Calculated properties

When palladium replacing aluminum (Pd_Al) in Al1 Ga1 Sb2 [P-4m2] (an ordered alloy) is calculated with HSE06 (remark: this charge state isn't settled), the distance from the Pd atom to its nearest neighbour, Sb (charge +1) is 2.56 Å and the displacement of the Pd atom from the lattice site (charge +1) is 0.18 Å.